Computed values

| compound | space group | system | theory | remark | result |
|---|---|---|---|---|---|
| L12 Ga3Lu | - | neutral native Ga interstitial (Ga_i), 32-atom supercell | DFT (r2SCAN) | doubtful | density of states within about 0.4 eV of the Fermi energy 0.308 states/eV per atom |
| trigonal TiHf2CN2 | P3m1 | - | MS2 | - | density of states within about 0.4 eV of the Fermi energy 0.281 states/eV per atom |
| hexagonal Zr3HfN4 | P-6m2 | B dopant on a N site (B_N) (next to 3 Hf and 3 Zr), 1-in-16 replacement | DFT (r2SCAN) | - | density of states within about 0.4 eV of the Fermi energy 0.258 states/eV per atom |
| orthorhombic dimolybdenum carbide | Pbcn | - | AM05 | - | density of states within about 0.4 eV of the Fermi energy 0.545 states/eV per atom |
| trigonal SnSiGe2 | P3m1 | Bi dopant on a Sn site (Bi_Sn), 1-in-9 replacement | DFT-PBEsol | - | density of states within about 0.4 eV of the Fermi energy 0.146 states/eV per atom |
| Ta4GeC3 | P-43m | - | optB88-vdW | - | density of states within about 0.4 eV of the Fermi energy 0.427 states/eV per atom |
| tetragonal germanium arsenide | - | neutral native Ge interstitial (Ge_i), 32-atom supercell | DFT-PBE | - | density of states within about 0.4 eV of the Fermi energy 0.303 states/eV per atom |
| WTiS2Te2 | P-6m2 | neutral Te-on-Ti antisite, 24-atom cell | vdW-DF2 | - | density of states within about 0.4 eV of the Fermi energy 0.372 states/eV per atom |
| TaNb3S8 | - | sheet | DFT (r2SCAN) | - | density of states within about 0.4 eV of the Fermi energy 0.586 states/eV per atom; highest zone-center phonon frequency of the computed cell 393.9 cm^-1 |
| LiRhAl2 | I4/mmm | under +2% of biaxial strain in the (001) plane | DFT (r2SCAN) | - | density of states within about 0.4 eV of the Fermi energy 0.358 states/eV per atom |
| Sc2PCl3 | P4/mmm | - | DFT (r2SCAN) | doubtful | density of states within about 0.4 eV of the Fermi energy 0.234 states/eV per atom |
| MoWReS6 | Cm | - | r2SCAN+rVV10 | doubtful | density of states within about 0.4 eV of the Fermi energy 0.407 states/eV per atom |
| beta-pyrochlore Os2CsO6 | - | neutral missing Os atom (v_Os), 36-atom supercell | DFT-PBEsol | doubtful: the average over energy may be far from the value at the Fermi level itself, and can even change the other way | density of states within about 0.4 eV of the Fermi energy 0.492 states/eV per atom |
| IrO2 | P42/mnm | - | DFT (r2SCAN) | - | density of states within about 0.4 eV of the Fermi energy 0.461 states/eV per atom |
| tetragonal Al2AgCo | P4/mmm | Cu dopant on an Ag site (Cu_Ag), ε_biaxial = -3%, strain plane (001) in the ordered-cell basis, doping level 1/8 | AM05 | - | density of states within about 0.4 eV of the Fermi energy 0.450 states/eV per atom; net magnetic moment of the simulation cell (spin only) 0.000 μ_B; largest single-site spin moment (m_max) 0.001 μ_B |
| rhombohedral In4Ga4SbAs3Bi4 | R3m | - | PBE+D3 | - | density of states within about 0.4 eV of the Fermi energy 0.144 states/eV per atom |
| rhombohedral Ir4SiGe3 | R3 | - | PW91 | doubtful: the average over energy may be far from the value at the Fermi level itself, and can even change the other way | density of states within about 0.4 eV of the Fermi energy 0.200 states/eV per atom |
| tetragonal Nb3Sb | P42/mmc | neutral interstitial C atom (C_i), -2.4% biaxial strain in the (001) plane, 32-atom supercell | DFT (LDA) | - | density of states within about 0.4 eV of the Fermi energy 0.487 states/eV per atom |
| hexagonal WNbTe4 | P-6m2 | neutral missing Te atom (v_Te) (next to 3 Nb), 24-atom supercell | DFT (r2SCAN) | - | density of states within about 0.4 eV of the Fermi energy 0.229 states/eV per atom |
| orthorhombic Ni5Pt4Fe3 | Pmmm | - | DFT-PBEsol | - | density of states within about 0.4 eV of the Fermi energy 0.977 states/eV per atom; spin polarization P close to the Fermi level -52.91 %; largest single-site spin moment (m_max) 2.994 μ_B |
| monoclinic Si5C4Ge | Cm | neutral missing Si atom (v_Si) (site 3 of 5), 30-atom supercell | DFT-PBEsol | - | density of states within about 0.4 eV of the Fermi energy 0.209 states/eV per atom |
| orthorhombic Ti4CN3 | Cmmm | neutral antisite C on the N sublattice (C_N) (site 1 of 2), 32-atom supercell | DFT-PBE | - | density of states within about 0.4 eV of the Fermi energy 0.359 states/eV per atom |
| orthorhombic NbZr2Hf2C3N2 | Imm2 | - | DFT (r2SCAN) | - | density of states within about 0.4 eV of the Fermi energy 0.265 states/eV per atom; energy relative to the composition-weighted average of Hf4NbC3N2 and Zr4NbC3N2 in their Imm2 forms 1.497 meV per atom |
| monoclinic AlIn2N2As | Pm | Se dopant on a N site (Se_N) (site 1 of 4), 12.5% Se doping | DFT (r2SCAN) | - | density of states within about 0.4 eV of the Fermi energy 0.109 states/eV per atom |